Computed values

Compound & Symmetry & Case & Theory & Volume [Å³ per atom] \\
\hline
ordered Ge$_{0.375}$Si$_{0.625}$ & No. 25 & +2% biaxial strain in the (001) plane & r2SCAN & 21.6 \\
W$_2$MoSi$_6$ & No. 21 & +1.6% biaxial strain in the (100) plane & MACE-MPA-0 (machine-learned potential) & 13.7 \\